Simulation summary

| Formula | Space group | Theory | Hole self-trapping energy [eV] | Depth of the self-trapped hole's level [eV] |
|---|---|---|---|---|
| NaAgGeF6 | P-31c, #163 | r2SCAN meta-GGA | 1.48 | 3.14 |